Calculations on Ga₂Al₂SiGeO₁₀ (P1) with PBE yield a mixing energy relative to GaAlGeO₅ and GaAlSiO₅ in the Pc structure of 0.676 meV/atom.